First-principles data

Formula	Space group	Case	Theory	Remark	Result
cubic SZn	-	point defect Vac_S, lowest-energy structure taken separately for each charge	r2SCAN meta-GGA	not checked against measurements	relaxation volume (charge -1, Fermi level at the valence band top) -24.7 Å³; relaxation volume (charge -1, Fermi level at the conduction band bottom) -34.1 Å³; slope of the formation energy with tensile biaxial strain in the (001) plane (charge -1, Fermi level at the valence band top, minimum over orientations) 61 meV/%; slope of the formation energy with tensile biaxial strain in the (001) plane (charge -1, Fermi level at the valence band top, maximum over orientations) 172 meV/%; slope of the formation energy with tensile strain under uniaxial stress along [110] (charge -1, Fermi level at the valence band top, minimum over orientations) 31 meV/%; slope of the formation energy with tensile strain under uniaxial stress along [110] (charge -1, Fermi level at the valence band top, maximum over orientations) 88 meV/%
Co	Fm-3m	Pd on Co's site	DFT (PBEsol)	the same calculation in RPBE missed its lab check	relaxation volume 4.8 Å³; slope of the formation energy with tensile biaxial strain in the (111) plane -104 meV/%; slope of the formation energy with tensile strain under uniaxial stress along [100] -19 meV/%